{"formula": "an isolated pair of neutral Si and Pb atoms", "case": "lowest electronic state found, positive if the Pb end is positive", "xc": "scalar-relativistic r2SCAN", "μ(R = 1.2 Å) [D]": 0.40, "μ(R = 1.3 Å) [D]": 0.48, "μ(R = 1.4 Å) [D]": 0.57, "μ(R = 1.5 Å) [D]": 0.65, "μ(R = 1.6 Å) [D]": 0.73, "μ(R = 1.8 Å) [D]": 0.86}
{"formula": "free pair of neutral sulfur and silver atoms", "case": "lowest electronic state found, positive if the Ag end is positive", "xc": "scalar-relativistic r2SCAN", "μ(R = 2 Å) [D]": 3.77, "μ(R = 2.2 Å) [D]": 4.12}
{"formula": "gaseous GeHF", "case": "name: fluorogermylene", "xc": "ωB97M-V without VV10//ωB97X-D3(BJ)", "magnitude of the dipole moment [D]": 2.08}
{"formula": "gaseous Ta(C5H15N2Si)2(C7H7)(NtBu) (C5H15N2Si has SMILES CN(C)[N-][Si](C)(C)C, C7H7 has SMILES [CH2-]c1ccccc1)", "case": "from the crystal with space group P21/c, 4 formula units per primitive cell", "xc": "rev-vdW-DF2", "net dipole moment [D]": 4.24, "mean bond length ⟨d(Ta–N)⟩ [Å]": 2.106, "mean bond length ⟨d(Ta–C)⟩ [Å]": 2.243}